DFT results

Task: estimate the DFT-r2SCAN result for the Br$_2$Cl$_4$Rb$_2$Ru(100) surface (I4/mmm) (7.1 Å thin film).
Answer: mean nearest-neighbor separation 2.613 angstrom, film thickness (nucleus to nucleus) 6.796 angstrom and shortest interatomic distance d$_{min}$ 2.312 angstrom

Q: What does DFT-HSE06 give for Cs substituting for Ba (Cs$_{Ba}$) (next to 8 Ba, 4 Ca and 2 Sr) in ordered Ba$_{0.5}$Sr$_{0.25}$Ca$_{0.25}$ (P4mm) (substitution level 1/16)?
A: The average DOS within approximately ±0.4 eV of the Fermi level is 1.124 states/eV per atom.

Q: What does DFT-r2SCAN give for the (010) surface of PbN3Br (Pnma) (8.4 Å film)?
A: The mean nearest-neighbor separation is 1.772 angstrom, the film thickness (nucleus to nucleus) is 7.053 angstrom and the shortest interatomic distance d$_{min}$ is 1.160 angstrom.

Task: estimate the DFT-PBEsol result for Bi substituting for Hg in SrHgO2 (R-3m) (1 in 7).
Answer: energy of substitution 0.3 eV

Q: What does MACE-MPA-0 (machine-learned potential) give for Fe$_3$Sb$_2$Ti$_2$ (R3m)?
A: The V/N is 15 Å³ per atom.

Task: estimate the vdW-DF3-opt1 result for the Ag$_5$Al$_4$(100) surface (I4/mmm) (8.7 Å thin film).
Answer: average DOS within approximately ±0.2 eV of the Fermi level 0.344 states/eV per atom

Task: estimate the TASK result for the GeSi$_5$(0001) surface (R32) (hydrogen-terminated film, 12.7 Å thick).
Answer: IP 4.6 eV

Q: What does DFT-PBEsol give for neutral O at an interstitial site (O$_{i}$) in AgPd$_{14}$Sc (P4/mmm) (32 atoms per supercell, pure elements as reference)?
A: The formation enthalpy is 0.1 eV.